{"compound": "Ba2CrMoO6", "space_group": "#139", "method": "r²SCAN+U shifted to the HSE06 gap", "theoretical blueshift of the absorption onset from the bandgap [eV]": 1.63, "optical absorption edge at 10 μm⁻¹ (direct transitions only) [eV]": 2.88, "coefficient of direct absorption for 589 nm light [per μm]": 0.10, "ideal solar cell efficiency for a 0.5 μm thick absorber with direct absorption only [%]": 3.3}
{"compound": "Fr2AgCl4", "space_group": "#123", "method": "r²SCAN+rVV10 shifted to the HSE06 gap", "ordinary-ray index of refraction at a wavelength of 589 nm": 1.70, "refractive index n in the crystallographic c direction at λ = 589 nm": 1.60}
{"compound": "Y2MgAu2", "space_group": "#127", "method": "r2SCAN", "R at λ = 450 nm [%]": 53, "R at λ = 550 nm [%]": 52, "R at λ = 633 nm [%]": 58, "R at λ = 650 nm [%]": 62}
{"compound": "wolframite-type gallium niobate", "method": "r2SCAN", "mean Bader basin volume V_Bader of Ga [Å³]": 7.0, "mean Bader basin volume V_Bader of Nb [Å³]": 9.0, "mean Bader basin volume V_Bader of O [Å³]": 11.9}